- Ir1 P1 Zr1 (100) surface (space group Pnma), 6.5 Å slab: r2SCAN+SOC ionisation energy 4.54 eV
- Al4TiGeO10 (space group Amm2), neutral Al vacancy (site 2 of 2), 48-atom cell: DFT-r2SCAN (remark: doubtful) calculated widest DOS gap near the Fermi level E_F 2.112 eV
- O6 Ti2 V1 (space group P42/mnm), neutral O monovacancy (site 1 of 2), 36-site supercell: DFT-PBEsol cell spin magnetic moment 6 Bohr magnetons, highest spin magnetic moment among all atomic sites 1.066 Bohr magnetons
- Cd1 Lu4 Pt1 (space group F-43m), neutral Pt monovacancy, 24-site supercell: SOGGA calculated HOMO-LUMO gap 0.000 eV
- Ba1 O3 Pd1 (11-20) surface (space group P63mc), 11.3 Å slab: DFT-HSE06 calculated minimum direct band gap 3.065 eV
- Hf1 Se6 Sn1 Ta1 (space group P3m1), vanadium incorporated on the Ta sublattice, 1/4 substitution: r2SCAN+D3(BJ) (remark: doubtful: the average over energy may be far from the value at the Fermi level itself, and can even change the other way) near-E_F spin polarization 26.06 %
- C5 Hf2 Nb1 Ta2 (110) surface (space group I4/mmm), 9.0 Å slab: DFT-HSE06 calculated energy gap 0.00 eV
- Ir3 V1 (0001) surface (space group P63/mmc), 8.6 Å slab: MS-B86bl (remark: doubtful: it includes the strain energy of another functional's geometry) specific surface energy 2.90 J/m²
- Ca1 Sb2 Ti1 (11-20) surface (space group R3m), 6.0 Å slab: MGGAC electron affinity 3.33 eV
- Al3 Fe1 Ti2 (space group P63/mmc): PBEsol+SOC net spin moment 0.02 Bohr magnetons per atom
- tetragonal WO3 (space group P4/ncc): HLE16 calculated widest DOS gap near the Fermi level E_F 1.091 eV, calculated HOMO-LUMO gap 1.091 eV [measured: WO3 (P21/c): band gap = 2.7 eV]
- Co2 Lu2 Mg3 Y2 (space group P2/m): PET-OMat-S (machine-learned potential) bulk modulus 45 GPa
- In2 Mg1 Po4 (space group I-4), neutral Po antisite on the Mg site, 35-site supercell: SG4 calculated widest DOS gap near the Fermi level E_F 0.227 eV, calculated HOMO-LUMO gap 0.000 eV
- Ni3Ti-type ZrPt3 (0001) surface, 6.9 Å slab: DFT-r2SCAN work function φ 5.02 eV
- Cd5 Mg1 S2 Se4 (space group Cm): PET-OMAD-S (machine-learned potential) isotropic shear modulus μ (Hill approximation) 15.09 GPa, E_VRH 41.31 GPa, highest Γ-point phonon frequency of the simulation cell 312.1 1/cm, Hill-averaged Poisson ratio 0.369, polycrystalline P-wave velocity 3.802 km/s, polycrystalline transverse sound velocity 1.732 km/s
- stannite Cu2CdSiTe4 (space group I-42m), Co substituting for Cd, 1 in 4: r2SCAN+rVV10 cell spin magnetic moment 3 Bohr magnetons, highest spin magnetic moment among all atomic sites 2.327 Bohr magnetons
- B1 La2 Pd4 Rh2 (space group P4/mmm), neutral Pd monovacancy (13-fold site), pure-element reservoirs, 36-atom supercell: DFT-PBEsol E_f 1.52 eV
- Al4 Co3 Pt1 (space group P4/mmm), Rh incorporated on the Co sublattice (site 3 of 3), 1/12 substitution: HISS average DOS within approximately ±0.4 eV of the Fermi level 0.210 states/eV per atom
- manganese gallate (space group C2/m): r2SCAN+rVV10 (remark: not the ground state) highest spin magnetic moment among all atomic sites 4.370 Bohr magnetons [measured: MnGa2O4 (spinel, Fd-3m): ordered moment = 3.6 μB (for Mn, Mn2+ on tetrahedral A sites, neutron diffraction)]
- Ni1 O4 Ta1 (110) surface (space group I41md), 7.0 Å slab: r2SCAN+rVV10 electron affinity 7.19 eV
- Al3 Zn4 (0001) surface (space group P63/m), 4.6 Å slab: DFT-HSE06 calculated energy gap 0.00 eV
- Fe1 Ga2 Mn2 Ni2 Ru1 (space group P-4m2): HISS (remark: doubtful) volume 13.1 Å3/atom
- Cu3VS2Te2 (space group Cmm2): DFT-PBEsol hole effective mass (harmonic mean over directions) 0.403 m_0
- Cl2 Lu2 Sn1 (space group P-3m1), freestanding sheet, 1-layer slab: DFT (LDA) work function φ 3.64 eV
- Sr4CaZn (space group P4/mmm): PET-MAD-S 1.6 (machine-learned potential) E_form -0.05 eV atom⁻¹
- Fe1 Mn1 Si2 Y1 (100) surface (space group I-4m2), 3.8 Å slab: r2SCAN+SOC average DOS within approximately ±0.2 eV of the Fermi level 0.663 states/eV per atom, highest spin magnetic moment among all atomic sites 3.543 Bohr magnetons, largest single-atom μ_orb (magnitude) 0.029 Bohr magnetons
- Cs3 F1 H2 (space group P-3m1), neutral Cs monovacancy (next to 6 H), 24-site supercell: DFT (LDA) cell spin magnetic moment 0.995 Bohr magnetons, highest spin magnetic moment among all atomic sites 0.036 Bohr magnetons
- As5 B1 Ga2 In2 (100) surface (space group I-4m2), 4.0 Å slab: TASK electron affinity 3.72 eV
- beryllium oxide (space group Pm-3n), neutral Be monovacancy, 48-site supercell: PBEsol+SOC cell spin magnetic moment 2 Bohr magnetons, highest spin magnetic moment among all atomic sites 0.350 Bohr magnetons, largest single-atom μ_orb (magnitude) 0.001 Bohr magnetons
- O8 Si1 Ti3 (space group Cm), neutral Ti monovacancy (5-fold site), 36-site supercell: vdW-DF-C09 cell spin magnetic moment 4 Bohr magnetons, highest spin magnetic moment among all atomic sites 1.381 Bohr magnetons
- C1 Fe2 Mn1 Sc1 (space group P4/mmm): PBEsol+DMFT calculated energy gap 0.00 eV
- Pd2 Sr2 Zn3 (space group C2/m): DFT-r2SCAN average DOS within approximately ±0.2 eV of the Fermi level 0.405 states/eV per atom